[r2SCAN] Cu2MgS4Si in I-42m, #121: energy of formation = -0.9 eV/atom
[LAK] AlSbTeZn in R3m, #160 (remark: doubtful: it includes the strain energy of another functional's geometry): energy of formation = -0.4 eV/atom
[PBEsol] Y4Po3Te in Pm-3m: energy of formation = -1.1 eV/atom
[HSE06+D3(BJ)] NbS8W3 in Pm, #6 (remark: doubtful: it includes the strain energy of another functional's geometry): energy of formation = -1.1 eV/atom
[GAM] Cd3LiO4Rb in Cm, #8 (remark: doubtful: it includes the strain energy of another functional's geometry): energy of formation = -1.0 eV/atom
[r2SCAN] CaMg6Zn6 in P6/mmm, #191: energy of formation = -0.1 eV/atom
[r²SCAN+D3(BJ)-ATM+SOC] HfZrSe10 in Amm2: energy of formation = -0.8 eV/atom
[SevenNet-l3i5 (machine-learned potential)] Al3Ge2SiSr3Zn6 in C2, #5: energy of formation = -0.4 eV/atom
[HSE06] AsSc4Se2Te2 in C2/m, #12: energy of formation = -1.6 eV/atom
[r2SCAN] MgZnAgF5 in Cmc21: energy of formation = -2.7 eV/atom
[PBEsol] BeZn2S3 in Imm2: energy of formation = -0.9 eV/atom
[PET-OMat-S (machine-learned potential)] AlNi5Se2 in I4/mmm, #139, 2D sheet, thickness 1 layer (remark: doubtful: it includes the strain energy of another functional's geometry): energy of formation = -0.4 eV/atom